Rh₃Ge₂ [#164], Sn_{Ge} defect, 1/12 substitution; optB86b-vdW (remark: doubtful: it includes the strain energy of another functional's geometry); energy of substitution: 0.5 eV
Sc₆C₂PSe₃ [#2]; r²SCAN; lattice parameter along the a axis: 3.601 Å; unit-cell edge length b: 7.470 Å; c-axis lattice parameter: 8.267 Å
HfSnSSe3 [P2/m], Ga substituting for Sn (next to 2 S and 4 Se), 1 in 4; PET-OMat-S+D3(BJ) (machine-learned potential); energy of substitution: 0.4 eV
TiCu2Al [P63/mmc]; rev-vdW-DF2; average DOS within approximately ±0.4 eV of the Fermi level: 0.469 states/eV per atom
Hf₂Fe₂Zn [#127], neutral V_{Zn} defect, vs. pure elements, 30 atoms/cell; HSE06 (remark: doubtful: it includes the strain energy of another functional's geometry); ΔEf: 2.2 eV
SrReF₆ [#225], (1 1 0) surface plane, film thickness 9.2 Å; LDA; WF: 3.9 eV
ZrS₂ [#12], neutral S_{Zr} defect (site 2 of 2), 36-site supercell, μ_S at the S-rich limit; SevenNet-0 (machine-learned potential); ΔEf: 1.3 eV
Au3Ag4 [Immm]; PBEsol; Debye temperature from elastic constants: 204.7 K